formula; system; method; remark; result
atomic H adsorbed on Rh(111) precovered with 12.7 H per nm²; 1.57 nm² cell; optB88-vdW//rev-vdW-DF2; the same calculation in rev-vdW-DF2 missed its lab check on clean surfaces; formation energy relative to H₂(g) -0.40 eV
(CH₃)₃CNH on Si-terminated tetragonal MoSi₂(112); -; RPBE//rev-vdW-DF2; the same calculation in rev-vdW-DF2 missed its lab check; formation energy (gas-phase references: CH₄, NH₃, H₂) 2.85 eV
MoO(NH₂)(OH)(ads) on β-Mo₂N(001) (Mo/N-term.); -; RPBE//rev-vdW-DF2; the same calculation in rev-vdW-DF2 missed its lab check; formation energy taking Mo(s), NH₃(g), H₂O(g) and H₂(g) as the reference states -1.57 eV
adsorbed CH₃N on Mo(321); -; rev-vdW-DF2; this method missed its lab check; formation energy (gas-phase references: CH₄, NH₃, H₂) -0.54 eV